Q: What does rev-vdW-DF2 give for the band of the antisymmetric N-H stretch of hydrogen-bonded NH2 bonded to Si (the lower in wavenumber of 2 such; 3 modes per cell) at the reacting site after the step N-MoF5* + NH3 → N-MoF4(NH2)* + HF (earlier: MoF6 binds at N-H and loses F as HF; one surface proton had also moved) on β-Si3N4(0001) (NH2: 6.0 nm⁻², NH: 6.0 nm⁻²) (simulation cell of 1.5 nm²) (remark: not checked against measurements; the product may have lower forms)?
A: The out-of-plane IR intensity per cell is 32 km/mol.